| formula | symmetry | case | theory | average volume per atom [Å3/atom] |
|---|---|---|---|---|
| Sn₄PbSe₅ | I4/m | at 8 GPa | DFT (r2SCAN) | 24.6 |